HfO2 in Pca21, Zr on Hf's site next to Zr on Hf's site, charge -1, spin 1/2, about C1 symmetry, nucleus: Zr with 7 O at 2.08 to 2.27 Å, part of the defect and with the most spin by PBEsol on HSE06 geometries (remark: hardly checked against measurements for such a metal; much of the isotropic part may be the PAW potential's error; the isotropic part is numerically unsure by about 3 MHz; the electron may be partly the host's own; the orbital term is left out, and may be large; the isotropic part lacks core polarization) → isotropic ⁹¹Zr hyperfine coupling a 35.2 MHz